DFT results

PBEsol run on MoSiGe in P3_212 finished: bulk elastic modulus = 200 GPa
PBEsol run on Mg2PdAl in P63/mmc finished: bulk elastic modulus = 81 GPa
PBEsol run on ordered Li0.5Na0.5AgI2 in I-42m finished: bulk elastic modulus = 20 GPa
MACE-MPA-0+D3(BJ) (machine-learned potential) run on Ba2SbNbO6 in C2/m finished: bulk elastic modulus = 127 GPa
PET-OMAD-S (machine-learned potential) run on ordered Ba0.5Sr0.5Ag2GeSi in Amm2 finished: bulk elastic modulus = 70 GPa
PET-MAD-S 1.6 (machine-learned potential) run on TaVIr6Al4 in I4/mmm finished: bulk elastic modulus = 222 GPa
PBEsol run on Sn2Ge3C in Imm2 finished: bulk elastic modulus = 70 GPa
PBEsol run on GeZr2O6 in Cm finished: bulk elastic modulus = 145 GPa
PBEsol run on rock-salt PbSe in Fm-3m finished: bulk elastic modulus = 54 GPa [experiment: bulk modulus = 48.5 GPa]
PBEsol run on CaYPd4In2 in P-6m2 finished: bulk elastic modulus = 93 GPa
PET-OMAD-S (machine-learned potential) run on cubic dicalcium stannide finished: bulk elastic modulus = 42 GPa
MACE-MPA-0 (machine-learned potential) run on CuZn2AlTe4 in I-42m finished: bulk elastic modulus = 46 GPa
PBEsol run on ordered Hf0.5Ti0.5Mo3 in Cmmm finished: bulk elastic modulus = 230 GPa
SevenNet-l3i5 (machine-learned potential) run on Ti2NbIr in P4_2/mmc finished: bulk elastic modulus = 190 GPa
MACE-MPA-0 (machine-learned potential) run on LaY2In in P4/mmm finished: bulk elastic modulus = 46 GPa
r2SCAN run on Mg3NbN3 in Cmcm finished: bulk elastic modulus = 108 GPa
PBEsol run on ScAsSe in I4/mmm finished: bulk elastic modulus = 92 GPa
PET-OMAD-S (machine-learned potential) run on HfZrZnGa in I-4m2 finished: bulk elastic modulus = 112 GPa
HSE06 run on SrLaZnNbO6 in P1 (remark: doubtful) finished: bulk elastic modulus = 151 GPa
PBEsol run on MgCdZnO3 in P3m1 finished: bulk elastic modulus = 119 GPa
PET-OMat-S (machine-learned potential) run on TaAl2W3 in P4/mmm finished: bulk elastic modulus = 203 GPa
PBEsol run on ordered NbNiSi0.75Ge0.25 in I4mm finished: bulk elastic modulus = 215 GPa
Stillinger-Weber (force field) run on Cd2HgSTe2 in Imm2 finished: bulk elastic modulus = 48 GPa
MACE-MPA-0 (machine-learned potential) run on LaHgO6I in P312 finished: bulk elastic modulus = 96 GPa